Simulation summary

Task: estimate the r²SCAN+rVV10 result for hexagonal bromide of Millon's base.
Answer: volume per atom 26.8 Å^3/atom

Q: What does r2SCAN meta-GGA give for cubic U₄BN₃ (Pm3̄m) (remark: the magnetic order is undecided)?
A: The net magnetic moment μ is 0.00 Bohr magnetons per atom.

Task: estimate the r²SCAN+rVV10 result for Mg5TeO6(TeO3)2 (P3).
Answer: E_form -2.14 eV atom⁻¹

Task: estimate the r²SCAN+rVV10 result for orthorhombic cesium palladium arsenide Cs₂PdAs₂ (Cmcm).
Answer: net magnetic moment μ 0.00 Bohr magnetons per atom